formula; case; theory; remark; contrib. of named motion to band [%]
hydroxylated (101) face of α-cristobalite SiO2 with 4.9 OH nm⁻² present as single silanols; "band of the antisymmetric Si-N stretch of N bonded to two C and Si (mixed with the symmetric N-C stretch of CH3 bonded to N; one mode per cell) at the reacting site after the step O-SiMe3* + SiH(NMe2)3 → O-SiH(NMe2)2* + SiMe3(NMe2) (earlier: SiMe3(NMe2) binds at O-H and loses NMe2 as HNMe2), 1.6 nm² cell"; r2SCAN+rVV10; "the product may have lower forms; less sure, as it couples to atoms that were held"; 47
hydroxylated monoclinic HfO2(-111), with 2.3 terminal OH and 2.3 bridging OH per nm²; "band of the antisymmetric Hf-O stretch of O bonded to C and two Hf (mixed with the symmetric Hf-O stretch of OH bonded to two Hf; one mode per cell) at the reacting site after the step O-H* + Hf(OMe)4 → O-Hf(OMe)3* + MeOH, 1.3 nm² cell"; r2SCAN+rVV10; "the product may have lower forms; less sure, as it couples to atoms that were held"; 40